Computed values

Sc2S2Se in Immm, (100) surface, 7.4 Å film by HSE12s (remark: doubtful: it includes the strain energy of another functional's geometry) → surface energy 1.00 J/m²
tetragonal CaNi₅Sc₄ in P4/mmm, (110) surface, 6.7 Å thick film by GGA-PBEsol → surface energy 1.37 J/m²
tetragonal Cl₂CsLi in P4/nmm, (100) surface, 12.1 Å thick film by LDA (remark: doubtful: it includes the strain energy of another functional's geometry) → surface energy 0.28 J/m²
trigonal In₃NiPd in P3̄m1, (101̄0) surface, 15.4 Å thick film by GGA-PBEsol → surface energy 1.33 J/m²
monoclinic Cu₆NiPt in C2/m, (010) surface, 9.1 Å thick film by EAM (force field) → surface energy 1.85 J/m²
rhombohedral AlPtSr₂ in R3m, (112̄0) surface, 8.7 Å thick film by MS-B86bl (remark: doubtful: it includes the strain energy of another functional's geometry) → surface energy 0.61 J/m²
SrNiAgGe in P4/nmm, (100) surface, 4.0 Å film by GGA-PBEsol → surface energy 0.94 J/m²
monoclinic AgLa₂OP₂ in C2/m, (110) surface, 8.0 Å thick film by HISS+SOC (remark: doubtful: it includes the strain energy of another functional's geometry) → surface energy 1.09 J/m²
tetragonal AlGaPt₂Sr in I4̄m2, (100) surface, 4.2 Å thick film by GGA-PBEsol → surface energy 1.19 J/m²
tetragonal AlCu₂Sc₃ in P4/mmm, (101) surface, 6.1 Å thick film by WC (remark: doubtful: it includes the strain energy of another functional's geometry) → surface energy 1.85 J/m²
hexagonal Al₃Ca₃NiSi₂ in P6̄2m, (101̄0) surface, 17.7 Å thick film by BLYP (remark: doubtful: it includes the strain energy of another functional's geometry) → surface energy 0.83 J/m²
orthorhombic In₄LaPd₂Y in Amm2, (010) surface, 11.4 Å thick film by MACE-MPA-0 (machine-learned potential) → surface energy 0.93 J/m²
FeIrPt6 in I4/mmm, (100) surface, 3.9 Å film by HISS (remark: doubtful: it includes the strain energy of another functional's geometry) → surface energy 2.43 J/m²
Ag3Cu in P4/nmm, (100) surface, 4.3 Å film by GGA-PBEsol → surface energy 1.31 J/m²
tetragonal Al₅P₂Sb₃ in I4̄m2, (100) surface, 6.2 Å thick film by HSE12s (remark: doubtful: it includes the strain energy of another functional's geometry) → surface energy 0.76 J/m²
orthorhombic HfSc₅Zn₆ in Cmmm, (010) surface, 7.0 Å thick film by WC (remark: doubtful: it includes the strain energy of another functional's geometry) → surface energy 1.69 J/m²